First-principles data

At the DFT (r2SCAN) level, orthorhombic MgScTiCSn in #47 (+1.5% uniaxial deformation along [010]) shows a longest Ti–X distance (X = first-shell neighbor) of 2.133 angstrom and an average lateral strain of -0.235 %.
According to DFT (r2SCAN), orthorhombic TiCu3 in #59 (-1% uniaxial deformation along [100]) has a longest Ti–X distance (X = first-shell neighbor) of 2.705 angstrom and an average lateral strain of 0.249 %.
According to DFT (r2SCAN), Ti3Ru in Immm (-2% biaxial strain in the (001) plane) has a longest Ti–X distance (X = first-shell neighbor) of 3.315 angstrom and a relative change in the (001) interplanar spacing of 1.504 %.
According to DFT (r2SCAN), Ti2MoAlN2 in Imm2 (at 12 GPa) has a longest Ti–X distance (X = first-shell neighbor) of 2.054 angstrom and a volumetric strain of -5.566 %.
According to DFT (r2SCAN), pseudobrookite-type aluminium titanate (+1% uniaxial deformation along [001]) has a longest Ti–X distance (X = first-shell neighbor) of 2.161 angstrom and an average lateral strain of -0.243 %.